DFT results

NTa in Pm-3m was studied in SCAN, where its electronic DOS in a window of about ±0.2 eV centered on the Fermi energy equals 0.688 states/eV per atom. Within LDA (VWN), Rh7Ru in Fm-3m (on the lattice of RuPt7) (remark: doubtful) is found to have an electronic DOS in a window of about ±0.2 eV centered on the Fermi energy of 1.530 states/eV per atom. Within MS-B86bl, LaSbZn2 in P4/mmm is found to have an electronic DOS in a window of about ±0.2 eV centered on the Fermi energy of 0.443 states/eV per atom and a mean magnitude of the group velocity on the Fermi surface of 5.965 10⁵ m/s. Within r2SCAN+SOC, CSnZr2 in R-3m is found to have an electronic DOS in a window of about ±0.2 eV centered on the Fermi energy of 0.478 states/eV per atom and a mean magnitude of the group velocity on the Fermi surface of 5.255 10⁵ m/s. SSeTe2Zr2 in P3m1 (on the lattice of Mo2SSeTe2) was studied in LDA, where its electronic DOS in a window of about ±0.2 eV centered on the Fermi energy equals 0.851 states/eV per atom. Within r2SCAN-L, cubic perovskite BaNbO3 is found to have an electronic DOS in a window of about ±0.2 eV centered on the Fermi energy of 0.263 states/eV per atom. Within r2SCAN, Au2GaLaTi in I-4m2 is found to have an electronic DOS in a window of about ±0.2 eV centered on the Fermi energy of 0.774 states/eV per atom, a direction-averaged Drude plasma frequency of 2.531 eV, an intraband plasma frequency ωp (E ∥ ab) of 2.837 eV, a c-axis unscreened plasma energy of 1.767 eV, an orientationally averaged ρλ figure of merit of 19.51 10⁻¹⁶ Ω m² and a basal-plane ρλ of 15.72 10⁻¹⁶ Ω m². IrSi2 in P-62m (on the lattice of IrGa2) was studied in PBEsol, where its electronic DOS in a window of about ±0.2 eV centered on the Fermi energy equals 0.596 states/eV per atom.